* Na2UO2(BO3) in Cmcm, (100) surface: the study of adsorption in HSE06+D4 (starting from r²SCAN's structures) adsorption energy E<sub>ads</sub> of CO calculated using HSE06 with the D4 dispersion correction -0.47 eV
* MoV in Cmmm, (111) slab: the study of adsorption in HSE06+D4 (starting from r²SCAN's structures) adsorption energy E<sub>ads</sub> of CO calculated using HSE06 with the D4 dispersion correction -2.72 eV
* B2 RuTi, (110) slab: the study of adsorption in HSE06+D4 (starting from r²SCAN's structures) adsorption energy E<sub>ads</sub> of CO calculated using HSE06 with the D4 dispersion correction -2.519 eV
* LiAgGa2Te4 in I-4, (110) surface: the study of adsorption in HSE06+D4 (starting from r²SCAN's structures) adsorption energy E<sub>ads</sub> of CO calculated using HSE06 with the D4 dispersion correction -0.49 eV
* Mg2TeSe in R3m, (11-20) surface: the study of adsorption in HSE06+D4 (starting from r²SCAN+rVV10's structures) adsorption energy E<sub>ads</sub> of CO calculated using HSE06 with the D4 dispersion correction -0.53 eV
* MgAu2Ga in P63/mmc, (10-12) surface: the study of adsorption in HSE06+D4 (starting from r²SCAN's structures) adsorption energy E<sub>ads</sub> of CO calculated using HSE06 with the D4 dispersion correction -0.58 eV
* InK<sub>3</sub>P<sub>2</sub> in Ibam, (010) slab: the study of adsorption in HSE06+D4 (starting from r²SCAN's structures) adsorption energy E<sub>ads</sub> of CO calculated using HSE06 with the D4 dispersion correction -0.37 eV
* WV in Cmmm, (111) slab: the study of adsorption in HSE06+D4 (starting from r²SCAN's structures) adsorption energy E<sub>ads</sub> of CO calculated using HSE06 with the D4 dispersion correction -2.90 eV